First-principles data

crystal & space group & case & theory & remark & ballistic Landauer conductance per width [G₀/nm] & ballistic conductance per unit area [×10¹⁵ S/m²] & area-normalized ballistic conductance relative to bulk & electrical conductivity normalized to the bulk value for the same constant relaxation time & ballistic conductance normalized to the clean-film value in the same crystallographic direction \\
\hline
Ir & Fm$\bar{3}$m & unsupported (100) film with a thickness of 1.16 nm, made, 6 atomic layers thick, top surface covered by an ordered hydrogen overlayer at 6.7 atoms nm⁻², T = 300 K, current ∥ [001] & PBEsol + non-self-consistent spin-orbit coupling on rescaled r2SCAN geometries & not checked against measurements & 19.1 & 1.29 & 0.660 & 0.430 & 0.843 \\